Calculated properties

B2GP-PLYP-D3(BJ)//ωB97X-D3(BJ) predicts that gaseous NbCl5(NCMe) (name: (acetonitrile)pentachloroniobium) (remark: not checked against measurements; the ion may have a lower form) has an adiabatic electron affinity (optimised anion fragmented but still loosely held together) of 2.69 eV.
optB88-vdW//rev-vdW-DF2 predicts that the reaction Ir(MeCp)(cod)* → Ir(cyclo[CCH2CH2CHCHCH2CH2CH])(MeCp)* + H* on Ir(211) precovered with 7.7 O per nm² (1.82 nm² cell, cod: 1,5-cyclooctadiene) (remark: the same calculation in rev-vdW-DF2 missed its lab check on clean surfaces' barriers; it binds differently on the clean surface) has a change in transition-state energy from the clean surface, with both energies relative to the gas of 3.66 eV.
rev-vdW-DF2//r2SCAN+rVV10 gives the reaction In (adatom) + Ge (top layer) → In (top layer) + Ge (adatom) (an adatom's exchange into the top layer) on clean (001) surface of germanium with 2×1 periodicity (2.56 nm² surface cell) (remark: not checked against measurements) an energy of reaction of 0.46 eV.
r2SCAN predicts that wz-GaN:Mg,Si with 8.33% Mg and 8.33% Si as percentages of all cation sites ((0001)-oriented film at +2% biaxial strain, single Ga40Mg4Si4N48 special quasirandom structure) (remark: not checked against measurements) has a piezoelectrically stiffened longitudinal sound velocity along the c axis of 7.97 km/s.
PBE0-D3(BJ)//ωB97X-D3(BJ) gives the gas-phase addition pathway from WOCl4 + HBr to W(OH)BrCl4 (remark: not checked against measurements) an enthalpy change from reactants to products at 298 K of 22.7 kJ mol⁻¹.
r2SCAN+rVV10 gives P on Se's site in free-standing monolayer WSe2 (2H) under 2% biaxial tension a favoured charge state q for EF in the middle of the gap of -1 e.
PBEsol on HSE06 geometries predicts that a nearest-neighbor F_{N}–Mn_{Ga} pair in hexagonal gallium nitride (charge -1, spin 5/2, about C1 symmetry, nucleus: Mn with 3 N at 2.04 to 2.09 Å and 1 F at 2.09 Å, part of the defect and with the most spin) (remark: transition-metal guests' couplings missed their lab check; the orbital term is left out, and may be large) has an isotropic hyperfine constant a of ⁵⁵Mn of -65.9 MHz and a dipolar part T of the ⁵⁵Mn hyperfine interaction (A∥ = a_iso + 2T) of -2.62 MHz.
HSE06 gives a Si vacancy near the Al2O3/4H-SiC(0001) interface (0.8 Å into 4H-SiC from interface 1, the Si face (0001) against Al2O3, site bonded to 3 C + 1 O) (remark: one site in one model; the defect moves or rebonds away from this site; includes a wider rearrangement of the stack; a broken-symmetry spin state; this method missed its lab check) a Hubbard U of the defect level, U_eff, with q = 0 as the middle charge state of -0.74 eV and a Hubbard U of the defect level, U_eff, with q = -1 as the middle charge state of 0.23 eV.
HISS gives a nearest-neighbor Y_{Zr}–H_{i} pair in HZO (space group No. 7) (total magnetic moment 1 μB for q = -1 and 0 μB for q = -2, metastable configuration at q = -1) (remark: one charge is never the lowest (negative U); the host also self-traps holes; such values missed their lab check) a vertical optical emission energy, defect to valence band, charge -2 before capture of 0.98 eV and a vertical absorption energy for exciting a valence band electron to the defect at charge -1 of 5.66 eV.
RPBE on r2SCAN geometries predicts that vacancy-mediated migration of osmium in niobium nitride (space group No. 187) (occupying the N lattice site, associated with a missing N atom) (remark: the same calculation in r2SCAN missed its lab check; may not be converged with the cell's size) has an Ea for diffusion at constant cv of 1.23 eV.
HSE06 predicts that interstitial Ru in Ge4Se3S (space group P-1) (an ordered alloy, with the pure elements as reservoirs) (remark: a lower state may be missing; a hybrid suits this metal reservoir poorly; not checked against measurements) has a defect formation enthalpy with the Fermi energy at midgap of 0.78 eV, a favored charge state for the Fermi level at the gap center of 0.00 e, a formation energy at the VBM for charge state +2 of -0.47 eV, a formation energy at the VBM for charge state +1 of 0.13 eV, a formation energy at the VBM for charge state 0 of 0.78 eV and a formation energy at the VBM for charge state -1 of 1.61 eV.
HSE06 predicts that a nearest-neighbor Ti_{Hf}–O_{i} pair in monoclinic hafnium oxide (charge +1, spin 1/2, about C1 symmetry, nucleus: Hf with 8 O at 2.04 to 2.75 Å, 2.75 Å from the atom with the most spin) (remark: the isotropic part lacks core polarization) has a ¹⁷⁷Hf principal hyperfine coupling constant (smallest in magnitude) of 1.25 MHz, an intermediate-magnitude principal value of the ¹⁷⁷Hf hyperfine tensor of 2.15 MHz and a ¹⁷⁷Hf principal hyperfine coupling constant (largest in magnitude) of 6.25 MHz.
DD-PBE0 on HSE06 geometries predicts that Sb on N's site in wurtzite AlN (space group P63mc) (charge +1, spin 1/2, about C3v symmetry, nucleus: Al with 4 N at 1.85 to 1.95 Å and 1 Al at 2.61 Å, 4.73 Å from the atom with the most spin, mean of 3 alike) (remark: the sign means little, as η is near 1) has a ²⁷Al CQ of -7.28 MHz.
HSE06 on r2SCAN geometries gives a Zn atom (bonded to 4 O and 1 H; to 5 O without the defect; 1.95 Å from the defect) at an O vacancy with one H 3.3 Å away (charge -1; as H on metal; the missing O was bonded to 2 In and 2 Zn; the metals nearest to the vacant site are In at 1.6 Å, Zn at 1.8 Å, Zn at 2.0 Å, Zn at 2.3 Å and Zn at 3.6 Å) in non-crystalline In–Ga–Zn oxide with [In]:[Ga]:[Zn] = 5:1:6 (remark: such values missed their lab check; a learned potential made the glass; it may ionize in a larger cell; metals trap two of the electrons, and in HSE06 such forms are almost never as stable as charge +1) a ⁶⁷Zn quadrupolar coupling constant C_Q of -21.1 MHz.
HSE06-D3(BJ)//r2SCAN+rVV10 gives the etch step *GaCl2 + Cl2(g) → *GaCl2-Cl + Cl (on 1 P), where Cl is shared with Ga (Cl2 splitting its Cl-Cl bond; once the site has reacted with 2 Cl2) on adsorbate-free GaP(110) (1.25 nm² surface cell) (remark: its k-points omit Γ, so the gap may be too wide) a calculated thin-slab energy gap before the reaction step, taking surface states into account of 2.27 eV, a slab HOMO energy vs. vacuum before the reaction step of -6.66 eV, a lowest unoccupied level of the slab relative to the vacuum level before reaction of -4.38 eV and a calculated Eg of the thin slab with adsorbed products, surface states included of 2.34 eV.
HSE06 predicts that an Al atom (bonded to 4 O at 1.76 to 1.86 Å and 1 F at 1.91 Å; bonded to the added F; 0.2 Å into the amorphous InGaZnO4 from the interface) at an O vacancy with added F (charge +1; 0.7 Å into the amorphous Al2O3 from the interface) in a stack of amorphous Al2O3 on amorphous InGaZnO4 (remark: one small model of the interface; includes a wider rearrangement of the stack) has a ground-state intrinsic atomic orbital charge q_IAO of Al of 1.30 e.
r2SCAN predicts that the 11 non-hydroxyl O atoms (those within 4 Å of the defect) at interstitial H (charge -1; as a hydroxyl; nearest metals In at 2.5 Å, In at 2.6 Å, In at 2.7 Å, In at 2.7 Å and In at 3.0 Å) in non-crystalline In–Ga–Zn oxide with [In]:[Ga]:[Zn] = 10:1:1 (remark: not checked against measurements; a learned potential made the glass; it may ionize in a larger cell; metals trap two of the electrons, and in HSE06 such forms are almost never as stable as charge +1; includes a lasting rearrangement of the glass; without the cell's charged background, about 0.2 eV higher per unit of positive charge) has a mean O 1s ΔBE (initial state, same atoms, defective minus defect-free) of -0.09 eV.
r2SCAN+rVV10 predicts that the reaction Si3H8(g) → Si2H5* + SiH3* (dissociative adsorption; Si2H5 goes to the Si adatom and SiH3 to the Si rest atom) at an adatom and the nearest rest atom (bare Si and bare Si) on clean adatom-reconstructed Si(111)-2×2 (1.54 nm² supercell) has a Si-Si distance at the transition state (a bond that the reaction forms, shorter of two) of 2.83 Å, a Si-Si distance at the transition state (a bond that the reaction forms, longer of two) of 3.00 Å and a Si-Si distance at the transition state (a bond that the reaction breaks) of 2.45 Å.
PBE0-D3(BJ)//ωB97X-D3(BJ) predicts that the bimolecular gas-phase exchange SiHCl3 + GeH4 → SiH2Cl2 + GeH3Cl (remark: not checked against measurements) has an activation enthalpy ΔH‡ at 298 K for the singlet pathway from isolated reactants of 183.5 kJ mol⁻¹.
HSE06 predicts that Nb on Zr's site next to interstitial F in monoclinic ZrO2 (space group P21/c) (charge -1, spin 1/2, about C1 symmetry, nucleus: F with 3 Zr at 2.19 to 2.40 Å and 4 O at 2.29 to 2.45 Å, part of the defect, 3.31 Å from the atom with the most spin) (remark: in a test radical the isotropic part was over 25% off the all-electron value) has a smallest-magnitude principal value of the ¹⁹F hyperfine tensor of 1.87 MHz, a middle-magnitude ¹⁹F HFC tensor principal component of -5.06 MHz, a ¹⁹F principal hyperfine coupling constant (largest in magnitude) of -6.90 MHz and a core-polarization contribution to the isotropic ¹⁹F hyperfine constant of -0.91 MHz.
DD-RSH-CAM gives Fe_{Si} in hafnium silicate (space group No. 141) (remark: this method missed its lab check on levels) a FWHM at 300 K of the luminescence from hole capture by a centre of charge -2 of 0.75 eV.
HSE06 ΔSCF on r2SCAN geometries predicts that an O atom (of a hydroxyl; neighbours In at 2.24 Å (which has 6 O), In at 2.30 Å (6 O), In at 2.32 Å (5 O); H at 0.973 Å; 0.97 Å from the defect) at interstitial H (charge -1; as a hydroxyl; nearest metals In at 2.6 Å, In at 3.0 Å, In at 3.0 Å, In at 3.3 Å and In at 3.3 Å) in indium zinc oxide (amorphous, 5 In per 1 Zn) (remark: a learned potential made the glass; the structure isn't a minimum in HSE06; it may ionize in a larger cell; metals trap two of the electrons, and in HSE06 such forms are almost never as stable as charge +1; includes a lasting rearrangement of the glass; without the cell's charged background, about 0.2 eV higher per unit of positive charge) has an O 1s XPS binding energy shift vs. the mean over O atoms in the defect-free film of 1.88 eV.
RPBE//rev-vdW-DF2 predicts that the reaction H2O* → OH* + H* on Ru(0001) precovered with 2.9 CH2CHCH2 per nm² (1.02 nm² cell) (remark: it binds differently on the clean surface) has a change in transition-state energy from the clean surface, with both energies relative to the gas of 0.12 eV.
binary-encounter-Bethe (BEB) theory on G0W0 levels//ωB97X-D3(BJ) gives gaseous BiBr (name: bismuth monobromide) (remark: this method missed its lab check) a maximum total electron-impact ionization cross section of 9.98 Å².
RPBE ΔSCF on r2SCAN+rVV10 geometries predicts that a surface Al atom (bonded to 2 Al, and to O and C of the adsorbate; 1.1 Å above the adsorbate-free surface's top heavy atom) beside the adsorbed product of the step OMe* → O* + CH3* (earlier: OMe is adsorbed alone) on bare Al(111) (coverage 0.91 per nm²) (remark: its lab check passed, but had no case like this; the product may have lower forms) has a binding energy of the Al 2p3/2 photoemission line (zero at the Fermi level, calibrated using one measured line) of 73.03 eV and an Al 2p3/2 binding energy shift relative to the substrate peak of 0.39 eV.
rev-vdW-DF2 predicts that CO* → C* + O* on Cl-precovered Mo(110) (8.9 Cl atoms/nm²) (surface cell area 1.12 nm²) (remark: not checked against measurements; the surface itself rearranges; the layer rearranges into a higher form than its reference, and a lower one may exist) has a reaction energy with each species adsorbed separately of -1.44 eV.
r2SCAN with HSE06 band edges predicts that P_{i} in cubic zinc sulfide (remark: a lower state may be missing; an unsure finite-size correction; a charge may not be stable; the host's gap may be too narrow) has a (+3/+2) CTL above the VBM of 0.42 eV and a (+3/+2) CTL below the CBM of 2.95 eV.
HSE06 ΔSCF predicts that a Hf atom (bonded to 5 O at 2.01 to 2.28 Å and 1 Hf at 3.26 Å; 2.1 Å from the defect's centre; 2.5 Å into the amorphous HfO2 from the interface) at an O vacancy (charge 0; 1.1 Å into the amorphous HfO2 from the interface) in a stack of amorphous HfO2 on amorphous InGa3Zn2O8 (remark: atoms' shifts narrowly missed their lab check; one small model of the interface; the frozen core made Hf's shifts 21% too large in test molecules) has a Hf 4f XPS peak shift toward higher binding energy from the average position inside the amorphous HfO2 before the defect is introduced of -0.72 eV.
HISS predicts that an O-vacancy–H complex near the SiO2/Si0.75Ge0.25(001) interface (Si0.75Ge0.25 strained to Si) (a-SiO2 side of interface 1, d = 0.4 Å) (remark: one site in one model; its depth differs with its charge; not checked against measurements) has a ΔE_rxn for passivation at EF = (EC + EV)/2 of Si0.75Ge0.25 (molecular H2 reservoir, negative = exothermic) of 0.77 eV.
G0W0@ωB97X-D3(BJ)//ωB97X-D3(BJ) predicts that gaseous FeCp2 (name: bis(cyclopentadienyl)iron) (remark: not checked against measurements) has a binding energy of the occupied level numbered 7 from the HOMO, degenerate sets counted once of 13.7 eV, a binding energy of the occupied level numbered 8 from the HOMO, degenerate sets counted once of 13.7 eV, a binding energy of the occupied level numbered 9 from the HOMO, degenerate sets counted once of 13.9 eV, a binding energy of the occupied level numbered 10 from the HOMO, degenerate sets counted once of 17.3 eV, a binding energy of the occupied level numbered 11 from the HOMO, degenerate sets counted once of 17.6 eV and a binding energy of the occupied level numbered 12 from the HOMO, degenerate sets counted once of 17.9 eV.
optB86b-vdW on r2SCAN geometries gives vacancy-mediated migration of niobium in ScAl (space group No. 221) (Al-site species + V_Al pair, chemical-potential range cut off by elemental precipitation or spontaneous vacancies, stability against other compounds not imposed) (remark: the same calculation in r2SCAN missed its lab check; the whole cell distorts, so it may depend on the cell's size; an upper bound; diffusion in real samples may be far faster) a Sc-rich activation energy for diffusion via equilibrium vacancies of 3.28 eV and an Al-rich activation energy for diffusion via equilibrium vacancies of 4.23 eV.
LAK with a full core hole on r2SCAN geometries gives an O atom (neighbours Ga at 1.84 Å (which has 4 O), Zn at 2.02 Å (4 O), In at 2.11 Å (5 O); 3.22 Å from the defect) at an O vacancy (charge +2; the missing O was bonded to 4 Zn; nearest metals Zn at 2.3 Å, Zn at 2.4 Å, Zn at 2.4 Å, Zn at 3.3 Å and Zn at 3.4 Å) in non-crystalline InGaZnO4 (remark: such values missed their lab check; a learned potential made the glass) an O K-edge XAS onset shift vs. the same atom in the defect-free structure of -0.82 eV and a centre-of-gravity shift of the O K-edge absorption spectrum with respect to the same atom in the defect-free cell of 0.10 eV.